When Mg₂CdZn₃O₆ (P3m1, trigonal) (+3% (0001) biaxial strain) is calculated with HSE06@PBE, the computed smallest direct gap is 1.954 eV.
We ran PET-OMAD-S (machine-learned potential) on Ta₂WC₃ (C2/m, monoclinic) (+2.4% uniaxial strain parallel to [010]) and found that its energy relative to the unstrained cell is 6.507 meV/atom and its uniaxial stress, positive in tension is 8.099 GPa.
We ran PBEsol+SOC on cubic ZrN and found that its density of states within about 0.2 eV of the Fermi level is 0.334 states/eV per atom and its mean Fermi velocity is 10.12 10⁵ m/s.
When SnSi₃Ge₄ (P4̄m2, tetragonal) (uniaxially strained by +1.6% along [001], zero transverse strain) is calculated with PBEsol, the computed smallest direct gap is 0.247 eV.
We ran PBE on Al₂TaNbO₈ (Cm, monoclinic) (+2% (010) biaxial strain) and found that its hole mass (harmonic mean over directions) is 3.175 m_e, its energy relative to the unstrained cell is 9.528 meV/atom and its mean in-plane stress, positive in tension is 6.300 GPa.
When zinc blende CdSe (F4̄3m, cubic) is calculated with HSE03, the computed smallest direct gap is 1.380 eV. In experiments on CdSe (F-43m), the band gap is 1.7 eV (sphalerite, 300 K, direct).
When HfMoN₂ (P3̄m1, trigonal) (-2% (112̄0) biaxial strain) is calculated with PET-MAD-S 1.6 (machine-learned potential), the energy relative to the unstrained cell is 15.49 meV/atom and the mean in-plane stress, positive in tension is -11.19 GPa.
We ran PBE on SrRuO₃ (P4/mmm, tetragonal) and found that its lattice constant a is 3.994 Å, its lattice constant c is 3.915 Å, its density is 6.293 g/cm³ and its mean distance to the nearest neighbour is 2.141 Å. Measurements on SrRuO3 (orthorhombic perovskite, Pnma) find a density of 6518 kg/m³.
We ran BLYP on Mg2Hg4S3Se3 (P3m1) (remark: doubtful: it includes the strain energy of another functional's geometry) and found that its energy of formation is -0.46 eV per atom.
When rock salt HfN (Fm3̄m, cubic) is calculated with HSEsol, the computed band gap is 0.00 eV. As measured, HfN (Fm-3m) has a band gap of 0 eV (a metal, no gap).
When HfZrTiN₃ (P3m1, trigonal) (uniaxially strained by +2.4% along [112̄0], zero transverse strain) is calculated with PBEsol, the density of states within about 0.2 eV of the Fermi level is 0.352 states/eV per atom, the energy relative to the unstrained cell is 8.824 meV/atom and the uniaxial stress, positive in tension is 10.87 GPa.
When Ta₃VO₁₀ (Cm, monoclinic) is calculated with PBEsol, the volume is 17.4 Å³ per atom.
We ran PBE on GaAl₂N₃ (Cm, monoclinic) (+2% uniaxial strain parallel to [100]) and found that its lattice constant a is 11.81 Å, its lattice constant b is 3.146 Å, its lattice constant c is 7.440 Å, its density is 4.123 g/cm³, its mean distance to the nearest neighbour is 1.917 Å and its shortest distance from Al to its first shell of neighbours is 1.902 Å.
When an isolated sheet of W₂MoS₆ (biaxially strained in plane by +0.5%) is calculated with PBE, the ionization potential is 5.77 eV.
We ran optB88-vdW on Nb₂N (P3̄1m, trigonal) (using the V₂N cell parameters) and found that its density of states within about 0.2 eV of the Fermi level is 0.300 states/eV per atom.
We ran PBE on RuFe2Pd (P4/mmm) (-2.4% biaxial strain in the (001) plane, other dimensions held) (remark: doubtful) and found that its net moment is 0.00 μB per atom.
We ran GLLB-SC on an isolated sheet of WMoSe₄ (uniaxial ε = +2.25% along the shortest lattice translation) and found that its hole mass (harmonic mean over directions) is 0.505 m_e.
We ran GW (G0W0 from LDA) on rhombohedral CsGeCl3 (R3m) and found that its computed band gap is 3.70 eV.
When Pb₂HfTiO₆ (P4mm, tetragonal) (+0.8% (110) biaxial strain) is calculated with PBEsol, the volume is 13.4 Å³ per atom.
We ran SCAN on Nb₂Cr₂CN (P4mm, tetragonal) (-1.5% (001) biaxial strain) and found that its density of states within about 0.2 eV of the Fermi level is 0.354 states/eV per atom.
When Li₂CuO₂ (C2/c, monoclinic) is calculated with SCAN, the density of states within about 0.2 eV of the Fermi level is 0.447 states/eV per atom.
When SrPbSn₂O₆ (P4/mmm, tetragonal) is calculated with r2SCAN (remark: doubtful), the volume is 13.5 Å³ per atom.
We ran PBE+D3 on Ga₄P₃As (Amm2, orthorhombic) (P = 6 GPa) and found that its volume is 19.7 Å³ per atom.
When Ni₆GeSi₅ (Pmm2, orthorhombic) (under biaxial strain of -3.6% in the (001) plane, other dimensions fixed) is calculated with PBEsol, the computed band gap is 0.00 eV.